We ran r2SCAN on CsH$_2$SI (No. 11) and found that its lattice parameter a is 5.586 Å, its cell length b is 10.64 Å and its c lattice constant is 5.885 Å.
When Ta$_2$Nb$_5$ intermetallic (No. 139) is calculated with PBEsol, the bulk modulus B is 189 GPa.
When LaCoBC (No. 129) is calculated with HSE06 (remark: doubtful: the cells may be in different spin or electronic states, so their differences needn't come from the stated change), the net magnetic moment μ is 0.28 μB/atom.
When Mg$_8$Hf$_3$ZrPb$_4$ intermetallic (No. 139) is calculated with rev-vdW-DF2, the near-Fermi-level density of states (DOS, window half-width ≈ 0.4 eV) is 0.508 states/eV per atom.